Simulation summary

crystal, symmetry, system, method, calculated band gap [eV]
cubic MnKCl3, -, -, DFT-r2SCAN, 3.8
tetragonal Ga2AgMnTe4, I-42m, -, DFT-r2SCAN, 0.0
cubic WCrPb2O6, Fm-3m, "ε_[110] = -1.6%, uniaxial", DFT-HSE06, 0.0
monoclinic C6H4BrNO, P21, -, DFT (LDA), 0.6